Computed values

Ba1 Ca1 Sr2 Te4 [P2/m], +1% biaxial strain parallel to (100), zero out-of-plane strain by DFT (PBEsol) -> static dielectric constant 13.4
F6 K1 Na1 Ti1 [P312] by r2SCAN meta-GGA (remark: without LO-TO splitting) -> highest Γ-point phonon frequency 596 cm-1
ZnCd2C3N6 [C2/m], +2% biaxial strain in the (010) plane by DD-RSH-CAM -> computed VBM–CBM gap 4.56 eV
I1 La1 O4 P2 [P4/mmm] by r²SCAN+D3(BJ)-ATM -> formation energy -1.53 eV atom⁻¹
RhSn2 [I4/mcm], +2% biaxial strain in the (110) plane by r2SCAN meta-GGA -> lowest q = 0 optical phonon frequency ν_opt (minus sign if imaginary) 84.86 cm-1
Pb8 S1 Se3 Te4 [R-3m] by r2SCAN meta-GGA -> computed VBM–CBM gap 0.83 eV
RbMgRhCl6 [P312] by r²SCAN+D3(BJ) -> formation energy -1.66 eV atom⁻¹
In2O3 (indium sesquioxide) [C2/m] by LC-ωPBE -> computed VBM–CBM gap 7.59 eV; vs experiment: In2O3 (cubic, Ia-3): band gap 2.8 eV (direct)
Al1 Ga1 In3 Sb5 [Cm] by r2SCAN meta-GGA (remark: without LO-TO splitting) -> highest Γ-point phonon frequency 303 cm-1
Cr2AlB [P63/mmc], +0.8% uniaxial strain along [11-20] by HSE06 hybrid DFT -> lowest q = 0 optical phonon frequency ν_opt (minus sign if imaginary) 139.7 cm-1
Hg1 Mg1 Se4 Zn2 [I-42m] by DFT (PBEsol) (remark: doubtful) -> static dielectric constant 11.7
B33 NiTi by HSE06 hybrid DFT -> N(E) within ~0.2 eV of EF 0.270 states/eV per atom, ⟨vF⟩ 4.083 10⁵ m/s
TiMo2RuN4 [P-3m1] by DFT-LDA -> computed VBM–CBM gap 0.00 eV
Ta2Al [I4/mmm] by rev-vdW-DF2 (remark: without LO-TO splitting) -> highest Γ-point phonon frequency 304 cm-1
Ge1 N4 O2 Si3 [P1] by r2SCAN meta-GGA -> mean high-frequency relative permittivity 3.517, directionally averaged long-wavelength refractive index 1.875
Mg2 O3 Sr1 [Immm] by HSE06 hybrid DFT -> computed VBM–CBM gap 4.98 eV